Computed values

r2SCAN on r2SCAN+rVV10 geometries predicts that a C atom (in C5H7O2; bonded to 3 H and C; one of 2 alike) of reacted acetylacetone (enol) (split into C5H7O2 (on Si) and H (on Si)) on bare Si(111), with adatoms and rest atoms (2×2) (coverage 0.65 per nm²) (remark: the real surface's full reconstruction is left out; other products may be lower; less sure, as electrons probably drifted into a level that the hole pulls down) has a Q$_{Bader}$ of C (final state, incl. core-hole charge) of -1.14 e and a screening electrons gained by the adsorbate with the core hole (Bader count, which overstates charge transfer) of 0.40.

r2SCAN+rVV10 gives polar orthorhombic (Pca21) HfO2 with La on 6.25% of the cation sites and compensating vacancies on 1.56% of the O sites, with the dopants filling adjacent cation planes in turn, normal to the polar phase's b axis (stress-free, Hf30La2O63 cell, uniform polarization reversal with the polar and spacer layers swapping roles) (remark: not checked against measurements) an energy difference between the reversed and initial states at fixed dopant positions of 16.6 meV per formula unit and a switched charge density along c divided by two (P$_{s}$) of 48.5 μC/cm2.

ωB97M-V/SMD//B3LYP-D4 gives the splitting of the silicon model compound SiF$_{3}$-SiH$_{2}$F at the Si-Si bond by the HF$_{2}$⁻ anion in water (3 added explicit waters, c(etchant) = 1 mol/L, along the associative path) (remark: this method missed its lab check) a Gibbs free energy of the third intermediate (adduct) relative to the separated reactants at 25 °C of -28.1 kJ mol⁻¹, a Gibbs energy of the fourth transition state relative to the separated reactants (Si-Si breaks and H transfer, 25 °C) of 25.4 kJ/mol and a relative free energy of the product complex (PC) at 25 °C, with the sum of the isolated reactants set to zero of -183.7 kJ mol⁻¹.

DFT (PBEsol) gives the band of the skeletal bend at N bonded to two C and two Ir (mixed with the skeletal bend at Ir bonded to 9 Ir and N; antisymmetric Ir-N stretch of N bonded to two C and two Ir; the 2nd highest in wavenumber of 3 such; one mode per cell) at the reacting site after the step Hf(NMe2)4 → Hf(NMe2)3* + NMe2* on clean Ir(111) surface (1.0 nm² supercell) (remark: not checked against measurements; the product may have lower forms) an infrared intensity I$_{⊥}$ (per cell, field perpendicular to the surface plane) of 0.0 km/mol.